| Compound | Symmetry | Case | Theory | Remark | VBM depth below vacuum [eV] |
|---|---|---|---|---|---|
| yttrium fluoride | P3̄c1, #165 | (0001) slab, 3.5 Å thick film | HISS+SOC | - | 10.9 |
| Ca2Ta2O7 | C2/m | (110) surface, 10.9 Å film | hybrid DFT (HSE06) | - | 7.6 |
| thallium nitrite | P3₁21, #152 | (101̄0) slab, 6.4 Å thick film | HSE12s | - | 6.2 |
| MgVI₄ | P2/m, #10 | two-dimensional structure, 1L | HSE06+D3 | - | 6.4 |
| AuTlBr₄ | C2/m, #12 | two-dimensional structure, layer count 4 | hybrid DFT (HSE06) | - | 7.3 |
| anticotunnite lithium oxide | - | (001) slab, 8.7 Å thick film | DFT (r2SCAN) | - | 3.9 |
| magnesium tin nitride | I4̄2d, #122 | (110) slab, 6.8 Å thick film | DFT (r2SCAN) | - | 5.3 |
| Y2CoMnO6 | P21/c | (010) surface, 11.1 Å film | r²SCAN+rVV10 | - | 5.1 |
| Sr₂ScBiO₆ | R3̄, #148 | (112̄0) slab, 11.6 Å thick film | SCAN+rVV10 | - | 6.2 |
| WSTe | Pmma, #51 | two-dimensional structure, layer count 3 | rVV10 | - | 4.9 |
| calcium pyrovanadate | C2/m, #12 | (110) slab, 16.7 Å thick film | hybrid DFT (HSE06) | - | 7.8 |
| SnPtS₂Se₂ | Cm, #8 | two-dimensional structure, 1L | HISS | doubtful | 6.3 |